r2SCAN meta-GGA predicts that RhMnTlSe3 [No. 63] has a net moment per magnetic atom with spins free to turn of 0.00 μB.